First-principles data

Sc2MnAgC [P4/mmm], neutral Ag vacancy, 30-atom cell, from the pure elements
functional: DFT-r2SCAN
remark: not the ground state
defect formation energy: 1.93 eV

tetragonal O₄SbSc [I4₁md, tetragonal], neutral Sb-site vacancy (VSb), 24-atom supercell, elemental reference states
functional: DFT-HSE06
remark: doubtful: it includes the strain energy of another functional's geometry
defect formation energy: 13.30 eV

tetragonal Al₂Cu₄ScZn [P4/mmm, tetragonal], neutral Cu-site vacancy (VCu), 32-atom supercell, elemental reference states
functional: DFT-PBEsol
defect formation energy: 0.51 eV

tetragonal Ni₆P₂Sr [P4/mmm, tetragonal], neutral Ni self-interstitial (Niᵢ), 36-atom supercell, elemental reference states
functional: MACE-MPA-0 (machine-learned potential)
defect formation energy: 1.32 eV

rhombohedral GaPd₂Sr [R3̄m, rhombohedral], neutral Ga-site vacancy (VGa) (site 1 of 2), 48-atom supercell, elemental reference states
functional: DFT-r2SCAN
defect formation energy: 2.11 eV

rhombohedral InO₃Sc [R3m, rhombohedral], neutral Sc-site vacancy (VSc), 35-atom supercell, elemental reference states
functional: DFT-r2SCAN
defect formation energy: 13.95 eV

trigonal C₃Hf₈N₃S₂ [P3̄m1, trigonal], neutral C-site vacancy (VC) (site 1 of 2), 48-atom supercell, elemental reference states
functional: SevenNet-0 (machine-learned potential)
defect formation energy: 2.00 eV

Ge3Si3C2 [Pmm2], neutral Si vacancy (site 1 of 3), 32-atom cell, from the pure elements
functional: BLYP
remark: doubtful: it includes the strain energy of another functional's geometry
defect formation energy: -0.51 eV

cubic Cl₆FeFr₂Na [Fm3̄m, cubic], neutral interstitial O atom (Oᵢ), 30-atom supercell, elemental reference states
functional: DFT-HSE06
remark: doubtful: it includes the strain energy of another functional's geometry
defect formation energy: 2.95 eV

monoclinic Ge₅Se₅Sn₃Te₃ [Pm, monoclinic], neutral Ge-site vacancy (VGe) (site 2 of 5), 32-atom supercell, elemental reference states
functional: DFT (LDA)
remark: doubtful: it includes the strain energy of another functional's geometry
defect formation energy: 0.80 eV

tetragonal Ge₂PdRhSr [P4/nmm, tetragonal], neutral Ge-on-Rh antisite (GeRh), 30-atom supercell, elemental reference states
functional: DFT-r2SCAN
remark: doubtful
defect formation energy: 1.83 eV

trigonal tantalum disilicide [P3₂12, trigonal], neutral Ta-site vacancy (VTa), Ta-rich environment, 27 atoms per supercell
functional: MACE-MPA-0 (machine-learned potential)
defect formation energy: 3.40 eV

monoclinic AsBiSb₂Sc₄ [P2/m, monoclinic], neutral Bi-on-Sc antisite (BiSc) (next to 1 As, 2 Bi and 3 Sb), 32-atom supercell, elemental reference states
functional: r2SCAN+SOC
defect formation energy: 3.86 eV

In5AlP5As [Pm], neutral In vacancy (site 1 of 5), 24-atom cell, from the pure elements
functional: PET-MAD-S 1.6 (machine-learned potential)
defect formation energy: 3.63 eV

orthorhombic bismuth tantalate [Pnc2, orthorhombic], neutral O-site vacancy (VO) (3-fold site), 24-atom supercell, elemental reference states
functional: DFT-HSE06
remark: doubtful: it includes the strain energy of another functional's geometry
defect formation energy: 4.46 eV

rhombohedral Be₂S₃Se₂Zn₃ [R3m, rhombohedral], neutral S-site vacancy (VS) (next to 1 Be and 3 Zn), 40-atom supercell, elemental reference states
functional: DFT-HSE06
remark: doubtful: it includes the strain energy of another functional's geometry
defect formation energy: 3.98 eV